DFT results

AgBiSCl2 (space group Cmcm), H interstitial, optimal growth conditions for forming the defect by r²SCAN with HSE06 band edges => defect formation energy of the +1 charge state for EF at the valence band edge 0.19 eV, defect formation energy of the 0 charge state for EF at the valence band edge 1.63 eV, defect formation energy of the -1 charge state for EF at the valence band edge 3.30 eV
Cs3IO5 (space group Cmcm), O interstitial by hybrid DFT (HSE06) => (1-/2-) thermodynamic transition level above the valence band edge 2.18 eV, (1-/2-) thermodynamic transition level below the conduction band edge 1.80 eV
Cs3(HSeO4)(SeO4) (space group P21/m), (101) surface, ending in 2 O (out of SeO2) over Cs, Se (out of SeO2) and O by DFT (r2SCAN) => occupied surface-state level above the bulk VBM 0.33 eV, isotropic part of the surface stress tensor (positive for tension) 0.2 N/m
ZrOTe (space group P4/nmm), Al substitutional on Zr by hybrid DFT (HSE06) => (1+/1-) thermodynamic transition level above the valence band edge 0.35 eV, (1+/1-) thermodynamic transition level below the conduction band edge 0.94 eV
Mg3ZnSe4 (space group P-43m), missing Se atom by DD-RSH-CAM (remark: further charges may be stable) => (2+/0) thermodynamic transition level above the valence band edge 2.49 eV, (2+/0) thermodynamic transition level below the conduction band edge 1.63 eV, (0/1-) thermodynamic transition level above the valence band edge 3.91 eV, (0/1-) thermodynamic transition level below the conduction band edge 0.21 eV
SrS3 (space group P-421m), (0 0 1) surface, terminated by 2 S, with S beneath by DFT (r2SCAN) => γ_surf 0.42 J m-2
SnGeTe2 (space group Pnma), (0 0 1) surface, Sn-terminated, with Te beneath by r²SCAN+rVV10 => γ_surf 0.23 J m-2
GaAl7O12 (space group R-3), Si on Al's site, site 6c at 0 0 0.35, in the growth that favours it most by r²SCAN with HSE06 band edges (remark: further charges may be stable) => defect formation energy of the +1 charge state for EF at the valence band edge -2.78 eV, defect formation energy of the -1 charge state for EF at the valence band edge 11.01 eV